Simulation summary

Crystal & Symmetry & Case & Theory & Remark & Result \\
\hline
LuTiNO₂ & No. 74 & - & TASK & - & onset of strong absorption (10 per μm) 2.188 eV; reflectance at 589 nm 27.38 %; refractive index at 589 nm 3.152; extinction coefficient at 589 nm 0.349; refractive index at 193 nm 2.305; extinction coefficient at 193 nm 1.043 \\
NpI₃ & No. 176 & - & TASK & not the ground state & magnetic moment 1.00 μB/atom \\
LiGeBiSe₃ & No. 156 & - & DFT-HSE06 & - & volume 23.8 Å³/atom \\
Zr2Co2Cu & C2/c & - & PET-OMat-S (machine-learned potential) & - & volume 15.5 Å³/atom \\
PtCu3 & Pmm2 & -1% uniaxial strain along [010] & TASK & - & reflectance at 589 nm 61.62 %; refractive index at 589 nm 2.509; extinction coefficient at 589 nm 3.720; refractive index at 193 nm 1.402; extinction coefficient at 193 nm 1.706 \\
Zr₂Nb₂Ge₃ & No. 12 & - & DFT-PBEsol & - & density of states within about 0.2 eV of the Fermi level 0.439 states/eV per atom \\
Ca₃MgMo₄O₁₆ & No. 5 & - & DFT (LDA) & - & calculated band gap 2.65 eV \\
TaNbN₂ & No. 7 & - & DFT-r2SCAN & doubtful & electron effective mass 0.48 m_e \\